Calculated properties

| compound | symmetry | system | theory | remark | result |
|---|---|---|---|---|---|
| AlNbO$_4$ (aluminium niobate) | P2/c | - | GGA-PBEsol | doubtful | hole eff. mass (directional harmonic avg.) 2.080 m_0 |
| ScGeBiTe4 | - | sheet, +1% biaxial strain in its plane | DFT-LDA | - | hole eff. mass (directional harmonic avg.) 0.522 m_0 |
| C$_{10}$H$_{10}$Cl$_2$HgN$_6$O$_2$ | P$\bar{1}$ | at 4.5 GPa | r2SCAN+rVV10 | - | hole eff. mass (directional harmonic avg.) 1.356 m_0 |
| C$_{26}$H$_8$I$_2$F$_{14}$N$_2$O$_4$ | P$\bar{1}$ | - | HSE06+D3(BJ) | doubtful | hole eff. mass (directional harmonic avg.) 5.658 m_0 |
| HfSn$_2$S$_2$Se$_4$ | P3m1 | - | vdW-DF2 | - | hole eff. mass (directional harmonic avg.) 0.725 m_0 |
| TiSiC$_2$ | P$\bar{4}$m2 | - | HISS | doubtful | hole eff. mass (directional harmonic avg.) 1.271 m_0 |
| MgPb2Zn3Te6 | Pmm2 | - | GGA-PBEsol | - | hole eff. mass (directional harmonic avg.) 0.466 m_0 |
| Hf4ZrS6Se4 | P3m1 | at 1 GPa | HLE16 | - | hole eff. mass (directional harmonic avg.) 0.404 m_0 |
| Cs2AuBi | Cmcm | +3% biaxial strain in the (100) plane, other dimensions held | GAM | doubtful | hole eff. mass (directional harmonic avg.) 1.201 m_0 |
| Ca4BiSe2Cl | I4/mmm | - | TPSS | doubtful | hole eff. mass (directional harmonic avg.) 0.393 m_0 |
| SrPb$_4$Se$_4$S | Immm | -2% biaxial strain parallel to (100) | GGA-PBEsol | doubtful | hole eff. mass (directional harmonic avg.) 0.181 m_0 |
| Rb2K2CdBi2 | R-3m | - | r²SCAN | - | hole eff. mass (directional harmonic avg.) 1.292 m_0 |
| CBr$_2$Se$_4$ | Pna2$_1$ | [010] axis strained uniaxially by +1.5% | rVV10 | doubtful: it relaxed to a cell whose proportions differ from the given one's by over 8% | hole eff. mass (directional harmonic avg.) 2.826 m_0; strain energy 0.244 meV per atom; longitudinal stress in uniaxial tension (+) or compression (−) 0.184 GPa |
| PbGe$_2$Cl$_6$ | C2/m | - | GGA-PBEsol | doubtful | hole eff. mass (directional harmonic avg.) 3.981 m_0 |
| ordered Ga$_2$CS$_{0.5}$Se$_{0.5}$ | I$\bar{4}$ | constrained to the Al$_4$C$_2$SSe lattice | optB88-vdW | - | hole eff. mass (directional harmonic avg.) 0.296 m_0 |
| CHI$_3$ | P6$_3$ | at 3 GPa | SCAN | - | hole eff. mass (directional harmonic avg.) 0.612 m_0 |